Task: estimate the transition-state theory on rev-vdW-DF2//r²SCAN+rVV10 (no better than guessing on published processes) result for the initial uptake of (cyclopentadienyl)trimethoxohafnium with no inhibitor on clean Co(0001) surface versus an a-SiO$_2$ surface with 4.1 OH groups per nm² (precursor at 10 Pa) (remark: this method missed its lab check on sticking probabilities; first steps on ideal surfaces, not a film's selectivity; one patch of a glass that a learned potential made; the slab has a lower form; this approach missed its lab check on selectivity; uptake on Co(0001) may be too high).
Answer: log10[uptake rate on Co(0001) / uptake rate on SiO$_2$] at 150 °C 0.0, log10[uptake rate on Co(0001) / uptake rate on SiO$_2$] at 250 °C 0.3 and log10[uptake rate on Co(0001) / uptake rate on SiO$_2$] at 350 °C 1.2